Simulation summary

Compound  Space group  Theory  Result
Pd4PtAu4  No. 139  DFT-r2SCAN  shear elastic modulus 46.6 GPa; Young's modulus (Y) 129 GPa; lateral contraction ratio ν 0.38; theoretical density 16.2 g/cm^3; modulus of hydrostatic compression 180 GPa; universal elastic anisotropy index 0.84
MgZnMnSiO6  No. 64  r2SCAN+U  EFG Vzz (Si) -0.40 ×10²¹ V/m²; EFG asymmetry parameter η at the Si site 0.02
SrPd2Zn4  No. 136  DFT-r2SCAN  unscreened free-carrier plasma energy ħω_p 6.01 eV; lowest bare plasma energy over all polarisations 5.35 eV; lowest plasmon energy ħω_pl 6.64 eV; plasmonic quality factor −ε1/ε2 at 633 nm 0.40; solar absorptance at zero transmittance 35 %; luminous transmittance T_lum for a 10 nm thin film 31 %
Ca3Co2Ge4  No. 12  DFT-r2SCAN  average volume per atom 19.7 Å3/atom
tribarium tungstate  No. 2  DFT-r2SCAN  E above hull 37 meV atom⁻¹; cohesive energy Ec 6.02 eV/atom; theoretical density 6.61 g/cm^3; formation enthalpy with spin-orbit coupling -2.898 eV/atom
lithium pyroarsenate  No. 2  r2SCAN shifted to the HSE06 gap  refractive index n (λ → ∞) 1.63; clamped-ion dielectric permittivity ε(∞) 2.65; refractive index n (λ = 589 nm) 1.64; optical anisotropy Δn in the long-wavelength limit 0.011; refractive-index anisotropy at 589 nm 0.012; V-number 57
Nb6VMo  No. 139  DFT-r2SCAN  spectral reflectance R(λ) at 450 nm 57 %; spectral reflectance R(λ) at 550 nm 57 %; spectral reflectance R(λ) at 633 nm 59 %; spectral reflectance R(λ) at 650 nm 59 %
NbFeGe  P4/nmm  DFT-r2SCAN  orbital-resolved DOS at EF for Nb 4d (eV⁻¹ per Nb atom) 0.71; orbital-resolved DOS at EF for Fe 3d (eV⁻¹ per Fe atom) 0.36; orbital-resolved DOS at EF for Ge 4s (eV⁻¹ per Ge atom) 0.006; orbital-resolved DOS at EF for Ge 4p (eV⁻¹ per Ge atom) 0.080